Simulation summary

1. Sn5Si3Ge2 in Cm: SevenNet-0 (machine-learned potential) E_f 0.10 eV atom⁻¹